Simulation summary

monoclinic strontium silver germanide Sr6Ag3Ge5 in Cm, No. 8 by r2SCAN → D(EF) 0.42 per eV per atom
tetragonal intermetallic Y2AgAu2 in P4/mbm, No. 127 by r2SCAN → D(EF) 0.70 per eV per atom
trigonal intermetallic Mg6Pd2Pt in P-3m1, No. 164 by r2SCAN → D(EF) 0.34 per eV per atom
monoclinic palladium silicide Pd6Si5 in P21/m, No. 11 by r2SCAN → D(EF) 0.19 per eV per atom
orthorhombic intermetallic NiPd in Pmma, No. 51 by r2SCAN → D(EF) 0.87 per eV per atom
orthorhombic intermetallic Ca3Al11 in Immm, No. 71 by r2SCAN → D(EF) 0.35 per eV per atom
trigonal Ti3InCN in P-3m1, No. 164 by r2SCAN → D(EF) 0.43 per eV per atom
cubic intermetallic TiTaMoRh in F-43m, No. 216 by r2SCAN → D(EF) 0.36 per eV per atom
orthorhombic intermetallic Ti6MoFe5 in Immm, No. 71 by r2SCAN → D(EF) 0.56 per eV per atom
orthorhombic La4ON3 in Cmmm, No. 65 by r2SCAN → D(EF) 0.20 per eV per atom
monoclinic intermetallic Sr3Zn3Al in C2/m, No. 12 by r2SCAN → D(EF) 0.64 per eV per atom
orthorhombic intermetallic Y2TiCo2 in Immm, No. 71 by r2SCAN → D(EF) 0.69 per eV per atom
tetragonal strontium rhodium antimonide Sr5Rh2Sb in I4/mcm, No. 140 by r2SCAN → D(EF) 0.42 per eV per atom
orthorhombic barium zinc nitride Ba2ZnN in Pnma, No. 62 by r²SCAN+rVV10 → D(EF) 0.47 per eV per atom
rhombohedral intermetallic Y2Mg17 in R-3m, No. 166 by r2SCAN → D(EF) 0.39 per eV per atom
CaScIn4O8 in R3m by r2SCAN → D(EF) 0.13 per eV per atom